Simulation summary

Compound & System & Method & Remark & μ − E$_{VBM}$ at an areal hole density of 10×10¹³ cm⁻² [meV] & μ − E$_{VBM}$ at an areal hole density of 3×10¹³ cm⁻² [meV] & μ − E$_{VBM}$ at an areal hole density of 1×10¹³ cm⁻² [meV] & Height of the Fermi level above the bottom of the conduction band at 1×10¹³ electrons per square centimeter [meV] & Height of the Fermi level above the bottom of the conduction band at 3×10¹³ electrons per square centimeter [meV] \\
\hline
a CuInP2S6-type monolayer of CuBiP2Se6 in its polar form & the polar form is taken with its dipole pointing up, doped by two symmetric gates, carriers at 300 K, atoms held fixed & PBEsol & not checked against measurements; rough if the carriers fill a light pocket & -30 & 19 & 52 & 146 & 317 \\